First-principles data

- Li2Hg3Cd6SnTe4Se8 (P-4, #81): r2SCAN+rVV10 calculated smallest direct gap 0.79 eV
- L12 PtAu3, (1 1 0) facet: r²SCAN surface formation energy 1.21 J m-2
- GaVO4 (P-1): HSE calculated smallest direct gap 4.90 eV, crystal density 4.07 g cm⁻³, energy above the lowest-energy combination of other phases -9 meV per atom
- Li2Ni5O6 (P-3m1, #164): r2SCAN+U+rVV10 (remark: the magnetic order is undecided) highest magnetic moment on any atom 1.68 μ_B, net magnetization 0.00 T, energy gain of the FM state over the most stable alternative spin configuration -88 meV per magnetic atom
- YSc2SbO7 (Cmcm, #63), oxygen self-interstitial (O(i)): the study of a defect (r2SCAN, against HSE06's band edges) defect formation energy E_f (EF at midgap, most favorable chemical potentials) 1.31 eV, interstitial E_f at EF = Eg/2 (elemental chemical potential) 0.21 eV
- Ir6Pt2B8I (C2/m): r²SCAN calculated Eg 0.00 eV
- Rb2CaCdF6 (I4/m, #87): r²SCAN volume per atom 17.3 Å3/atom
- CdSiAs2 (Pna21): derived from a search for surface states (r2SCAN) (remark: may differ on a face or cut of like energy) surface-to-bulk band gap ratio (semilocal DFT) 98 %